First-principles data

| Formula | System | Functional | Remark | Absolute IR intensity A per cell (E-field perpendicular to the surface) [km/mol] |
|---|---|---|---|---|
| amorphous SiO2 surface model (OH coverage = 4.1 nm⁻²) | band of the bend of CH bonded to two C and Ru (the 3rd highest in wavenumber of 3 such; 5 modes per cell) at the reacting site before the step O-H* + O-Ru(EtCp)* → (O)2Ru* + EtCpH (earlier: Ru(EtCp)(dmpd) binds at O-H and loses dmpd as Hdmpd; dmpd = 2,4-dimethylpentadienyl), supercell cross-section 1.5 nm² | rev-vdW-DF2 | not checked against measurements; one small patch, and a learned potential made the glass | 7.3 |